Simulation summary

- Ag3 F12 Sb1 (001) (P-1), terminated by a half-occupied layer of F over F and 2 F, from the bulk band edges: r²SCAN EA 8.73 eV
- Ba8 H2 O1 Sb4 (101) (I4/mmm), terminated by Ba over Sb, Ba and H, from the bulk band edges: HSE EA 1.55 eV